Simulation summary

Formula, Space group, System, Method, ρλ figure of merit for basal-plane transport [10⁻¹⁶ Ω m²], (ρλ)_c [10⁻¹⁶ Ω m²]
AlAgTa, I4mm, in the TaPtAl lattice, r2SCAN, 11.20, 29.99